Calculated properties

Fe(IO3)3 (iron(III) iodate) (P6_3)
functional: r²SCAN
mean spins with what they induce (Fe): 5 μB

CuCa5O6 (C2/m)
functional: r²SCAN+U
mean spins with what they induce (Cu): 1 μB

RbIrTeO6 (P312)
functional: r²SCAN
mean spins with what they induce (Ir): 2 μB

CaLaMnRuO6 (Pc)
functional: r²SCAN
mean spins with what they induce (Mn): 4.41 μB
mean spins with what they induce (Ru): 2.41 μB